Computed values

NiSiAs (space group F-43m), (110) face, d_slab = 7.9 Å | DFT (LDA) | surface energy per unit area: 0.9 J/m^2
Ru3RhCo2Al6 (space group Cmmm) | WC (remark: doubtful: it includes the strain energy of another functional's geometry) | formation energy per atom: -0.7 eV per atom
CdHgZn2S4 (space group Pm) | DFT-PBEsol | volume per atom: 22 Å^3/atom
ordered Sc0.5In0.5N (space group P4/mmm), (110) face, d_slab = 9.1 Å | rev-vdW-DF2 | electron affinity χ: 4.0 eV
MgCdSSe (space group P3m1), (11-20) face, d_slab = 6.3 Å | HSE06@PBE | calculated direct band gap: 3.361 eV
In2Te2S (space group Cm), (010) face, d_slab = 8.5 Å | DFT-PBE | ionization potential: 5.5 eV
HfSiC2 (space group R3m), silicon-site indium, biaxially strained by +2.25% in the ordered crystal's own (0001) plane, 1 out of 7 | DFT-PBE (remark: doubtful) | M_tot per cell: 0.294 μ_B | maximum spin magnetic moment on a single atom: 0.012 μ_B
D019 Ni3Sn, (0001) face, d_slab = 8.4 Å | DFT-r2SCAN | vacuum work function: 4.8 eV
Ti2MoSi6 (space group C222) | DFT (LDA) | mean density of states in a window of roughly ±0.4 eV centred on EF: 0.318 states/eV per atom
rock-salt PbSe (space group Fm-3m), (110) surface, 13.1 Å film | DFT-r2SCAN | electron affinity χ: 3.8 eV; vs measured: PbSe (Fm-3m): electron affinity = 4.2 eV
PbSi4C5 (space group R3m) | GFN1-xTB (tight binding) | volume per atom: 12 Å^3/atom
AuAlSe2 (space group Pmn2_1), isolated sheet, 1 ML | PBE+D3 | calculated direct band gap: 0.861 eV